DFT results

With PBEsol, we obtain for KBrF₂ (P6₃/mmc) a hole conductivity effective mass (directional harmonic mean) of 2.179 m0, an elastic stiffness c11 of 23.70 GPa, an elastic stiffness c12 of 11.67 GPa, an elastic stiffness c13 of 15.08 GPa and an elastic stiffness c33 of 32.47 GPa.
Calculations on titanium(IV) oxide (I4/m) (keeping the GeO₂ lattice) with r2SCAN yield an average nearest-neighbor distance of 1.834 Å and an average distance from the Ti site to its 6 nearest neighbors of 1.929 Å.
Calculations on BaCaMg intermetallic (I4mm) (biaxial ε∥ = -1%, (110) plane) with HSE06 (remark: without LO-TO splitting) yield a highest optical phonon frequency at Γ of 183 1/cm.
Calculations on BeTe (F-43m) (+1.5% shear strain between [110] and [001]) with MACE-MPA-0+D3(BJ) (machine-learned potential) yield a wavenumber of the lowest-lying optical phonon at the Brillouin zone centre (negative if imaginary) of 480.4 1/cm.